With r2SCAN+rVV10, we obtain for CoMn₂Sb (space group F-43m) (remark: doubtful: the run may have ended in a false, metastable or unconverged electronic or spin state) a DOS within ~0.4 eV of E_F of 0.909 states/eV per atom, a spin polarization ratio near the Fermi energy of -66.90 % and a maximum spin magnetic moment on a single atom of 3.797 μ_B.
Calculations on the point defect Hᵢ⁰ in ordered Hf₀.₅Ti₀.₅Br₃ (space group P-31m) (supercell size: 24 atoms) with r2SCAN+D3(BJ) (remark: doubtful) yield a DOS within ~0.4 eV of E_F of 0.221 states/eV per atom.
Calculations on the point defect Va_Al⁰ (5-fold site) in Al₃ZnAg₄Sr₂ (space group P-4m2) (supercell size: 40 atoms) with r2SCAN+SOC yield a DOS within ~0.4 eV of E_F of 0.498 states/eV per atom.
Calculations on the point defect Ti_Hf (site 1 of 2) in NbHf₄C₅ (space group C2/m) (substituted fraction x = 1/12) with OFR2 yield a DOS within ~0.4 eV of E_F of 0.213 states/eV per atom.
Calculations on a neutral Zr vacancy (next to 4 N and 2 O) in Zr5N5O2 (space group C2/m) (36-atom cell) with HISS (remark: doubtful: the average over energy may be far from the value at the Fermi level itself, and can even change the other way) yield a DOS within ~0.4 eV of E_F of 0.117 states/eV per atom.
Calculations on the point defect Rh_Pd in L12 Pd₃Fe (substituted fraction x = 1/24) with r²SCAN yield a DOS within ~0.4 eV of E_F of 0.712 states/eV per atom, a spin polarization ratio near the Fermi energy of -40.42 % and a maximum spin magnetic moment on a single atom of 3.564 μ_B.
With OFR2, we obtain for Zn substituting for Cr in Cr3Ge (space group Pm-3n) (1 in 24) a DOS within ~0.4 eV of E_F of 0.791 states/eV per atom.
Calculations on the point defect Zr_Ti in CuCo₃TaTi (space group R3m) (substituted fraction x = 1/4) with r2SCAN+rVV10 yield a DOS within ~0.4 eV of E_F of 1.201 states/eV per atom.
With r²SCAN, we obtain for the point defect N_C (next to 3 Hf and 3 Ti) in TiHf₃C₂S₂ (space group P3m1) (substituted fraction x = 1/8) a DOS within ~0.4 eV of E_F of 0.257 states/eV per atom.
With r2SCAN+SOC, we obtain for CuSr₂ (space group Pnma) a DOS within ~0.4 eV of E_F of 0.819 states/eV per atom.
Calculations on a neutral Pd vacancy in Sr2PdAg3Sb4 (space group P-4m2) (40-atom cell) with TASK yield a DOS within ~0.4 eV of E_F of 0.359 states/eV per atom.
Calculations on Mo substituting for Ta (site 3 of 4) in TaW (space group P-1) (1 in 16) with r²SCAN yield a DOS within ~0.4 eV of E_F of 0.645 states/eV per atom.
Calculations on the point defect Pd_Ti in corundum-type titanium(III) oxide (substituted fraction x = 1/16) with GFN1-xTB (tight binding) yield a DOS within ~0.4 eV of E_F of 1.421 states/eV per atom.
Calculations on the point defect Va_Al⁰ in Al₂MoTi₃ (space group P-3m1) (supercell size: 54 atoms) with LDA yield a DOS within ~0.4 eV of E_F of 0.658 states/eV per atom.
With r2SCAN+SOC, we obtain for Al₈Mo₃ (space group C2/m) a DOS within ~0.4 eV of E_F of 0.169 states/eV per atom.
Calculations on the point defect Pt_Sc⁰ in Pt₉CrSc₂ (space group P4/mmm) (supercell size: 24 atoms) with r2SCAN+rVV10 yield a DOS within ~0.4 eV of E_F of 0.893 states/eV per atom, a spin polarization ratio near the Fermi energy of 19.54 %, a net spin magnetic moment per cell of 5.358 μ_B and a maximum spin magnetic moment on a single atom of 3.378 μ_B.